- monoclinic zirconia [P21/c], carbon–silicon defect pair (C_O–Si_Zr), charge +3, spin 1/2, on the O site with 3 Zr at a mean 2.09 Å, about C1 symmetry, nucleus: Zr with 7 O at 2.03 to 2.35 Å, 3.37 Å from the atom with the most spin: DFT-HSE06 quadrupole interaction constant eQV_zz/h for zirconium-91 -35.7 MHz, asymmetry of the EFG tensor 0.62, spin-up minus spin-down electron count in the atom's Voronoi cell 0.010 electrons, s contribution to the site's PAW-sphere spin magnetisation 0.002 electrons, d contribution to the site's PAW-sphere spin magnetisation 0.006 electrons